Calculated properties

F_O point defect in a-HfO2 sandwiched by Pt(111) contacts, 2.7 Å from the outermost electrode layer at interface 1, site with 2 Hf + 1 Pt nearest neighbours, areal density 9.9×10¹³ cm⁻²
functional: HSE06 hybrid DFT
remark: one site in one model; run without spin; only its sign was checked against measurements
change in the barrier to electrons at the gate electrode (positive when the effective work function goes up): -0.02 eV

TiN(111), with a full layer of NH in the places of the next N, etch step *Ti + *NH2 + HF(g) → *Ti-F + NH3(g) (HF turning NH2 into NH3; once the site has reacted with 1 HF), in-plane supercell area: 0.93 nm2
functional: r2SCAN+rVV10
titanium-fluorine distance in the transition-state geometry, for the bond that forms: 2.88 Å
nitrogen-hydrogen distance in the transition-state geometry, for the bond that forms: 1.60 Å
r(F-H) at the TS, bond broken: 0.98 Å
N–Ti separation at the saddle point (shortest of 3 bonds broken in the reaction): 2.23 Å
length of the longest of 3 scissile N-Ti bonds in the transition-state geometry: 2.37 Å
lower bound on the imaginary frequency of the transition state: 72 1/cm